Simulation summary

hydrogen loss from adsorbed COOH (COOH* → CO2* + H*) on the Mo/Si-terminated (110) slab of tetragonal MoSi2 was studied in optB88-vdW//rev-vdW-DF2 (remark: the same calculation in rev-vdW-DF2 missed its lab check), where its activation energy from the adsorbed reactant equals 0.92 eV.
Within optB88-vdW//rev-vdW-DF2, the reaction Pt(PF3)* → Pt* + PF3* on Si-terminated PtSi(011) (axes b < a < c) (remark: the same calculation in rev-vdW-DF2 missed its lab check) is found to have an activation energy from the adsorbed reactant of 1.48 eV.
Within RPBE//rev-vdW-DF2, the reaction Ir(EtCp)(chd)* → Ir(cyclo[CH2CHCHCHCHCH])(EtCp)* + H* on Ir(111) precovered with 7.4 O per nm² (1.61 nm² cell, chd: 1,3-cyclohexadiene) (remark: includes a transfer of charge that depends on the cell, and is probably overstated; an adsorbed state may be short-lived; the reactant is unbound in this method, so this means little) is found to have an activation energy from the adsorbed reactant of 0.70 eV.
the reaction Rh(acac)* → Rh* + acac* on Rh(111) (acac: acetylacetonate) was studied in r2SCAN+rVV10//rev-vdW-DF2 (remark: the same calculation in rev-vdW-DF2 missed its lab check; the saddle has no imaginary mode on a rigid slab; the slab's lower magnetic state isn't used), where its activation energy from the adsorbed reactant equals 0.44 eV.
Within rev-vdW-DF2, H transfer from adsorbed CH2 to the Ni/Si-terminated NiSi(010) surface (unit cell with b < a < c) to give CH* and H* (remark: this method missed its lab check) is found to have an activation energy from the adsorbed reactant of 0.82 eV.
the F-transfer step from adsorbed SiF2CH3 to the W(110) surface, SiF2CH3* → SiFCH3* + F* was studied in rev-vdW-DF2 (remark: this method missed its lab check), where its activation energy from the adsorbed reactant equals 0.54 eV.
Within r2SCAN+rVV10//rev-vdW-DF2, the reaction CH3CH2CH2* → CH3CH2CH* + H* on Ru(10-11) (remark: the same calculation in rev-vdW-DF2 missed its lab check) is found to have an activation energy from the adsorbed reactant of 0.45 eV.
Within r2SCAN+rVV10//rev-vdW-DF2, the elementary step N(CH3)2* + * → CH3NCH2* + H* on C54-TiSi2(111) with Si termination (remark: the same calculation in rev-vdW-DF2 missed its lab check) is found to have an activation energy from the adsorbed reactant of 1.29 eV.
the reaction CCHCHCC* → CHCHCC* + C* on Mo(111) was studied in optB88-vdW//rev-vdW-DF2 (remark: the same calculation in rev-vdW-DF2 missed its lab check; a much lower path may exist), where its activation energy from the adsorbed reactant equals 1.30 eV.
Within rev-vdW-DF2, the ALD surface step Al(CH3CH(CH2)CH3)F2* → AlF2* + CH3CH(CH2)CH3* on the Al/Ni-terminated NiAl(110) slab (remark: this method missed its lab check) is found to have an activation energy from the adsorbed reactant of 0.87 eV and an apparent activation barrier, referenced to the gas-phase reactant of -1.04 eV.
Within rev-vdW-DF2, the H-transfer step from adsorbed CH3CHOH to the Co(0001) surface, CH3CHOH* → CH3CHO* + H* (remark: this method missed its lab check) is found to have an activation energy from the adsorbed reactant of 0.69 eV.
the dissociation of adsorbed AlH(CH3)2 into adsorbed Al(CH3)2 and H on the Al/Sc-terminated Al3Sc(111) surface was studied in optB88-vdW//rev-vdW-DF2 (remark: the same calculation in rev-vdW-DF2 missed its lab check), where its activation energy from the adsorbed reactant equals 0.01 eV and its apparent activation barrier, referenced to the gas-phase reactant equals -1.59 eV.
Within RPBE//rev-vdW-DF2, the reaction Al(CH3)2* → Al(CH3)* + CH3* on Al/Rh-terminated RhAl(110) is found to have an activation energy from the adsorbed reactant of 0.25 eV.
Ta(NH3)Cl2(ads) → Ta(NH3)Cl(ads) + Cl(ads) on ε-TaN(10-11) (N termination) was studied in optB88-vdW//rev-vdW-DF2 (remark: the same calculation in rev-vdW-DF2 missed its lab check), where its activation energy from the adsorbed reactant equals 0.19 eV.
Within optB88-vdW//rev-vdW-DF2, the H-transfer step from adsorbed CH3OH to the Ni(111) surface, CH3OH* → CH2OH* + H* (remark: the same calculation in rev-vdW-DF2 missed its lab check) is found to have an activation energy from the adsorbed reactant of 0.91 eV and an apparent activation barrier, referenced to the gas-phase reactant of 0.28 eV.
Within RPBE//rev-vdW-DF2, the reaction CH3CH* → CH3* + CH* on Al-terminated γ-TiAl(110) is found to have an activation energy from the adsorbed reactant of 1.39 eV.